We ran r²SCAN+U on MgVICl3 [P3m1] and found that its total magnetic moment per atom is 0.00 μB per atom.
When 4H-SrMnO3 [P63/mmc] is calculated with DFT (r2SCAN), the total magnetic moment per atom is 0.00 μB per atom.
When BaCaGd2O5 [No. 63] is calculated with DFT-PBE, the total magnetic moment per atom is 0.00 μB per atom.
When RhO(OH) [No. 160] is calculated with r²SCAN+rVV10, the total magnetic moment per atom is 0.00 μB per atom.
We ran DFT (r2SCAN) on ScTaO4 [Pc] and found that its total magnetic moment per atom is 0.00 μB per atom.
We ran rev-vdW-DF2 on NH4Cl3 [No. 160] and found that its total magnetic moment per atom is 0.00 μB per atom.
When monoclinic Nb6C5 is calculated with DFT-PBE, the total magnetic moment per atom is 0.00 μB per atom.
We ran r²SCAN+rVV10 on CuPd2Cl6 [No. 14] and found that its total magnetic moment per atom is 0.00 μB per atom.
When AuCu3-type ThSn3 [Pm-3m] is calculated with DFT (r2SCAN), the total magnetic moment per atom is 0.00 μB per atom.
We ran DFT-PBE on NpPdSb [No. 186] and found that its total magnetic moment per atom is 0.00 μB per atom.
We ran DFT (r2SCAN) on Sc2IrCd [No. 225] and found that its total magnetic moment per atom is 0.00 μB per atom.
We ran r²SCAN+U on PbNiPdF6 [No. 4] and found that its total magnetic moment per atom is 0.00 μB per atom.
When NpAs2 [No. 129] is calculated with DFT-PBE, the total magnetic moment per atom is 0.00 μB per atom.
We ran r²SCAN+U on Sr4Fe4O11 [Cmmm] and found that its total magnetic moment per atom is 0.00 μB per atom.
When LiGaSi2N4 [I-4] is calculated with hybrid DFT (HSE06), the total magnetic moment per atom is 0.00 μB per atom.
We ran DFT (r2SCAN) on cubic double perovskite Ba2GdRuO6 and found that its total magnetic moment per atom is 0.00 μB per atom.